First-principles data

HfPt4In (P21/m), Ir substituting for Pt (next to 3 Hf, 1 In and 8 Pt), 1 in 16
functional: DFT (r2SCAN)
ΔE_sub: 0.78 eV

OsLi3O4 (C2/m)
functional: DFT (r2SCAN)
remark: not the ground state
shortest interatomic distance: 1.913 Å